- OH-terminated amorphous SiO2 (4.1 OH nm⁻²), reaction O-H* + MoO2Br2 → O-MoO2Br* + HBr at a full inhibitor layer of bis(dimethylamino)dimethylsilane (bound by SiMe2(NMe2)2 + H* → SiC4H12N* + C2H7N; 2.1 per nm²), at a gas pressure of 10 Pa, in a 1.45 nm² simulation cell: transition-state theory on optB88-vdW//r2SCAN+rVV10 (remark: not checked against measurements; an unconfirmed saddle; one patch of a glass that a learned potential made; the slab has a lower form; with estimated vibrations) log10 of the net rate per site in s⁻¹, ignoring competing reactions (250 °C) -0.7, log10 of the net rate per site in s⁻¹, ignoring competing reactions (400 °C) -0.8, log10 of the net rate per site in s⁻¹, ignoring competing reactions (550 °C) -0.8
- clean (110) surface of tungsten, reaction [C2H5S]* + HfCl4 → Cl* + [C2H5S]HfCl3* at a full inhibitor layer of diethyl sulfide (bound by Et2S → C2H5S* + C2H5*; 2.7 per nm²), at a gas pressure of 10 Pa, in a 1.48 nm² simulation cell: transition-state theory on rev-vdW-DF2//r2SCAN+rVV10 (remark: not checked against measurements; an unconfirmed saddle; the product can fall back, so it assumes a further step that takes 1 s; the separated products may be too high; with estimated vibrations) log10 of the net rate per site in s⁻¹, ignoring competing reactions (150 °C) -9.9, log10 of the net rate per site in s⁻¹, ignoring competing reactions (250 °C) -10.7, log10 of the net rate per site in s⁻¹, ignoring competing reactions (350 °C) -11.2
- OH-terminated amorphous HfO2 (6.7 OH nm⁻²), reaction HfCl4 → HfCl3* + Cl* at a full inhibitor layer of bis(dimethylamino)dimethylsilane (bound by SiMe2(NMe2)2 + H* → SiC4H12N* + C2H7N; 1.7 per nm²), less one molecule per cell,, at a gas pressure of 10 Pa, in a 1.19 nm² simulation cell: transition-state theory on optB88-vdW//r2SCAN+rVV10 (remark: not checked against measurements; one patch of a glass that a learned potential made; the product can fall back, so it assumes a further step that takes 1 s; with estimated vibrations) log10 of the net rate per site in s⁻¹, ignoring competing reactions (150 °C) -0.5, log10 of the net rate per site in s⁻¹, ignoring competing reactions (250 °C) -0.2, log10 of the net rate per site in s⁻¹, ignoring competing reactions (350 °C) 0.0
- amorphous Si3N4 with 4.3×10¹⁴ cm⁻² NH2 and 4.3×10¹⁴ cm⁻² NH, reaction [C2H3O2]* + RuCpEt(CO)2 → [C2H3O2]Ru(C5H5)Et(CO)* + CO (RuCpEt(CO)2 = dicarbonyl(cyclopentadienyl)(ethyl)ruthenium) at a full inhibitor layer of acetic acid (bound by AcOH + NH2* → C2H3O2* + NH3; 4.3 per nm²), less one molecule per cell,, at a gas pressure of 10 Pa, in a 1.16 nm² simulation cell: transition-state theory on rev-vdW-DF2//r2SCAN+rVV10 (remark: not checked against measurements; an unconfirmed saddle; its edge-sharing tetrahedra may be unusually reactive; one patch of a glass that a learned potential made; the slab has a lower form; with estimated vibrations) log10 of the net rate per site in s⁻¹, ignoring competing reactions (150 °C) -25.0, log10 of the net rate per site in s⁻¹, ignoring competing reactions (250 °C) -20.8, log10 of the net rate per site in s⁻¹, ignoring competing reactions (350 °C) -17.9
- OH-terminated amorphous Al2O3 (7.2 OH nm⁻²), reaction O-H* + RuCpEt(CO)2 → O-Ru(C5H5)(CO)2* + C2H6 (RuCpEt(CO)2 = dicarbonyl(cyclopentadienyl)(ethyl)ruthenium), at a gas pressure of 10 Pa, in a 1.11 nm² simulation cell: transition-state theory on HSE06-D3(BJ)//r2SCAN+rVV10 (remark: r2SCAN+rVV10 missed its lab check on sticking probabilities; includes a surface proton's move; one patch of a glass that a learned potential made; the saddle may be that of another motion; the slab has a lower form; with estimated vibrations) log10 of the net rate per site in s⁻¹, ignoring competing reactions (150 °C) -11.4, log10 of the net rate per site in s⁻¹, ignoring competing reactions (250 °C) -9.6, log10 of the net rate per site in s⁻¹, ignoring competing reactions (350 °C) -8.3, log10 of the net rate per site in s⁻¹, ignoring competing reactions (450 °C) -7.4
- clean (0001) surface of ruthenium, reaction AlMe3 → C3H8Al* + H* (by C-H scission; AlMe3 = trimethylaluminium) at a full inhibitor layer of acetic acid (bound by AcOH → C2H3O2* + ½ H2; 7.6 per nm²), less one molecule per cell,, at a gas pressure of 10 Pa, in a 1.57 nm² simulation cell: transition-state theory on optB88-vdW//r2SCAN+rVV10 (remark: not checked against measurements; an unconfirmed saddle; assumes that the H is carried off; the inhibitors move aside, over an unknown barrier; with estimated vibrations) log10 of the net rate per site in s⁻¹, ignoring competing reactions (150 °C) 1.2, log10 of the net rate per site in s⁻¹, ignoring competing reactions (250 °C) 0.7, log10 of the net rate per site in s⁻¹, ignoring competing reactions (350 °C) 0.4
- clean TiN(100), reaction Ru(chd)(CO)3 → Ru(chd)(CO)2* + CO* (Ru(chd)(CO)3 = tricarbonyl(1,3-cyclohexadiene)ruthenium) at a full inhibitor layer of pyridine (bound by pyridine → C5H4N* + ½ H2; 4.5 per nm²), less one molecule per cell,, at a gas pressure of 10 Pa, in a 1.78 nm² simulation cell: transition-state theory on optB88-vdW//r2SCAN+rVV10 (remark: not checked against measurements; the product can fall back, so it assumes a further step that takes 1 s; with estimated vibrations) log10 of the net rate per site in s⁻¹, ignoring competing reactions (150 °C) -15.5, log10 of the net rate per site in s⁻¹, ignoring competing reactions (250 °C) -15.5, log10 of the net rate per site in s⁻¹, ignoring competing reactions (350 °C) -15.4
- clean (110) surface of molybdenum, reaction Ru(EtCp)2 → C14H17Ru* + H* (by C-H scission; Ru(EtCp)2 = bis(ethylcyclopentadienyl)ruthenium) at a full inhibitor layer of bis(dimethylamino)dimethylsilane (bound by SiMe2(NMe2)2 → SiC6H17N2* + ½ H2; 2.0 per nm²), at a gas pressure of 10 Pa, in a 1.54 nm² simulation cell: transition-state theory on r2SCAN+rVV10 (remark: not checked against measurements; an unconfirmed saddle; assumes that the H is carried off; the inhibitors move aside, over an unknown barrier; with estimated vibrations) log10 of the net rate per site in s⁻¹, ignoring competing reactions (150 °C) -2.3, log10 of the net rate per site in s⁻¹, ignoring competing reactions (250 °C) -2.1, log10 of the net rate per site in s⁻¹, ignoring competing reactions (350 °C) -2.0